1. SrCrO$_{3}$ (strontium chromite) in P4/mmm, #123, double counting: following, kelvin: 600: PBEsol+DMFT at 600 K DMFT magnetic-ion character of the band-edge states (lesser of the two edge values, 0 if there is no gap or a broad band defines it) 0.0 %
2. CaCu5-type ThFe$_{5}$, double counting: fixed, kelvin: 600: PBEsol+DMFT at 600 K with a fixed double counting DMFT magnetic-ion character of the band-edge states (lesser of the two edge values, 0 if there is no gap or a broad band defines it) 0.0 %
3. BaNb$_{3}$O$_{7}$ in I-4m2, #119, double counting: following, kelvin: 600: PBEsol+DMFT at 600 K DMFT magnetic-ion character of the band-edge states (lesser of the two edge values, 0 if there is no gap or a broad band defines it) 0.0 %
4. FeO (iron(II) oxide) in Immm, #71, double counting: following, kelvin: 600: PBEsol+DMFT at 600 K DMFT magnetic-ion character of the band-edge states (lesser of the two edge values, 0 if there is no gap or a broad band defines it) 0.0 %
5. Co2MnSn in Fm-3m, double counting: fixed, kelvin: 600: PBEsol+DMFT at 600 K with a fixed double counting DMFT magnetic-ion character of the band-edge states (lesser of the two edge values, 0 if there is no gap or a broad band defines it) 0.0 %